Formula & Method & Remark & n-SBH [eV] & p-SBH [eV] \\
\hline
Mg2Cu on SiGe(001) & r²SCAN with HSE06 band edges & this method failed its lab check & 0.61 & 0.42 \\
Hf3Si2/InAlAs2(110) contact & r²SCAN with HSE06 band edges & this method failed a lab check: a barrier's change between two contacts on one III–V crystal; this method failed a lab check: a barrier's change between two nitrides or other such compounds on Si or Ge & 0.78 & 0.58 \\
P42/mnm TaO2(100) on I-42m Cu2CdGeSe4(103) & r²SCAN+rVV10 with HSE06 band edges & this method failed a lab check: a barrier's change between two metals on one substrate & -0.18 & 1.00 \\
trigonal GeO2(10-10) contacted by tetragonal YSi2(103) & r²SCAN+rVV10 with HSE06 band edges & this method failed a lab check: a barrier's change between two metals on one substrate & 0.93 & 4.50 \\